Computed values

HSE06 predicts that F replacing Se in spinel MgEr$_2$Se$_4$ (remark: 4f levels left out) has a (+/0) level relative to the valence band maximum of 2.15 eV and a (+/0) level's depth below the conduction band minimum of 0.03 eV. r2SCAN gives the (100) CoP$_2$ surface [P2$_1$/c] (P-terminated, with Co beneath) an offset of the empty surface band minimum below the bulk CBM of 0.50 eV and a mean of the two principal surface stresses (tension positive) of 0.8 N/m. r²SCAN+rVV10 with HSE06 band edges gives F on S's site in Ge8Se7S [P-1] (in the growth that favours it most) a midgap formation energy of 1.31 eV. r²SCAN with HSE06 band edges predicts that Ba replacing Cs in beta-Cs$_2$SO$_4$ (growth environment most conducive to this defect, lattice site 4c (0.01, 0.25, 0.2)) (remark: further charges may be stable) has a charge-state +1 formation energy (E$_F$ at the VB maximum) of -3.52 eV and a charge-state 0 formation energy (E$_F$ at the VB maximum) of 1.82 eV. HSE06 gives the (010) C$_{12}$H$_8$N$_4$S$_4$Zn surface [C2/c] (terminated by 2 S (out of C$_2$H$_2$S$_2$), with 2 C (out of C$_2$H$_2$), 2 N (out of ZnN$_2$), 2 S, Zn (out of ZnN$_2$), 2 H, 2 H (out of C$_2$H$_2$), 2 C, 2 C, 2 N, 2 C, C$_2$H$_2$ (out of C$_2$H$_2$S$_2$) and 2 H beneath, from the bulk band edges) an ionization potential of 7.55 eV. r²SCAN+U predicts that RhNiF$_6$ [R$\bar{3}$] has a net magnetization of 0.38 μB/atom. r²SCAN+U+rVV10 gives the (001) Mo$_6$NaCl$_{13}$ surface [P$\bar{1}$] (Cl-terminated, with Cl and Cl beneath, from the bulk band edges) an ionization potential of 6.51 eV. HSE06 gives a pair made of C replacing O and interstitial H in baddeleyite-type HfO$_2$ a (3+/+) level relative to the valence band maximum of 2.54 eV, a (3+/+) level's depth below the conduction band minimum of 3.15 eV, a (+/−) level relative to the valence band maximum of 2.87 eV, a (+/−) level's depth below the conduction band minimum of 2.81 eV, a (−/3−) level relative to the valence band maximum of 5.11 eV and a (−/3−) level's depth below the conduction band minimum of 0.58 eV. r2SCAN predicts that a substitutionally disordered alloy of ZnGe$_{0.5}$Si$_{0.5}$N$_2$ [Pna2$_1$] has a mean Si–N NN distance of 1.75 Å and a mean Ge–N NN distance of 1.85 Å. r²SCAN with HSE06 band edges gives O vacancy in Mg4Nb2O9 [P-3c1] (site 6f at 0.29 0 0.25, in the growth that favours it most) (remark: further charges may be stable) a charge-state +2 formation energy (E$_F$ at the VB maximum) of -4.77 eV, a charge-state +1 formation energy (E$_F$ at the VB maximum) of -1.64 eV and a charge-state 0 formation energy (E$_F$ at the VB maximum) of 1.99 eV. HSE06 predicts that interstitial H in MgTi$_2$O$_{10}$P$_2$ [P2$_1$/c] has a (+/0) level relative to the valence band maximum of 3.74 eV and a (+/0) level's depth below the conduction band minimum of 1.32 eV. PBE0 gives N on O's site next to interstitial H in theta-Al2O3 [C2/m] a (2+/0) level relative to the valence band maximum of 1.15 eV and a (0/2−) level relative to the valence band maximum of 6.20 eV. r2SCAN predicts that the (110) SnCuRhHf surface [F$\bar{4}$3m] (SnCuRhHf-terminated, with SnCuRhHf beneath) has a vacuum work function of 4.35 eV. r2SCAN predicts that D0c AlPt$_3$ has a volume per atom of 14.8 A^3/atom. r²SCAN with HSE06 band edges gives antisite Lu on the Sr sublattice in Lu$_2$SrO$_4$ [Pnma] (remark: further charges may be stable) a no. of unpaired electrons for defect charge +1 of 0.00 and a no. of unpaired electrons for defect charge 0 of 1. HSE06 gives migration of the Sn interstitial in ZnTe (zinc-blende, 2+ charge state) (remark: this method missed its lab check) an activation energy for 3D migration of 1.00 eV.